Computed values

aluminum nitride (AlN), substitutional scandium impurity at the aluminum site complexed with a substitutional hafnium impurity at the aluminum site (Sc_Al–Hf_Al), charge 0, spin 1/2, about C1 symmetry, nucleus: N with 3 Al at 1.87 to 1.90 Å and 1 Hf at 2.09 Å, 4.88 Å from the atom with the most spin / hybrid DFT (HSE06) / ¹⁴N Fermi contact hyperfine constant: 9.33 MHz / dipolar hyperfine coupling T of ¹⁴N (A∥ = A_iso + 2T): 1.39 MHz / ¹⁴N quadrupole coupling constant e²qQ/h: -0.91 MHz / asymmetry parameter of the electric-field-gradient (EFG) tensor: 0.15 / spin density integrated over the atom's Voronoi cell: 0.029 electrons / integrated s spin density inside the atomic PAW sphere: 0.003 electrons
gallium nitride (GaN), nitrogen vacancy complexed with a substitutional beryllium impurity at the gallium site (V_N–Be_Ga), charge +1, spin 1/2, about C3v symmetry, nucleus: N with 4 Ga at 1.90 to 1.98 Å, 1.9 Å from the atom with the most spin, mean of 6 alike / hybrid DFT (HSE06) (remark: this charge is never the stable one) / ¹⁴N Fermi contact hyperfine constant: 4.26 MHz / dipolar hyperfine coupling T of ¹⁴N (A∥ = A_iso + 2T): 1.27 MHz / ¹⁴N quadrupole coupling constant e²qQ/h: 0.61 MHz / asymmetry parameter of the electric-field-gradient (EFG) tensor: 0.49 / spin density integrated over the atom's Voronoi cell: 0.024 electrons / integrated s spin density inside the atomic PAW sphere: 0.002 electrons